The band of the Si-H stretch of SiH bonded to three Si (2 modes per cell) at the reacting site before the step SiH2Cl2(g) → SiHCl2* + H* (at two neighbouring top atoms (bare Si and bare Si)) on (111)-oriented silicon with hydrogen surface termination outside the reaction site (cell area 1.2 nm²) was studied in DFT-PBEsol, where its harmonic vibrational frequency (intensity-weighted average) equals 2090 cm⁻¹.

The F–Hf complex (F_{O}–Hf_{Si}) in α-quartz SiO2 (charge +1, C1 symmetry, local vibrational mode: the only one found about its light atoms, mainly a stretch of Si-F, in a phonon gap) was studied in PBEsol at r²SCAN's lattice (remark: its lab check passed, but had no case like this; further local modes may be missing), where its harmonic wavenumber ν̃ equals 917 cm⁻¹.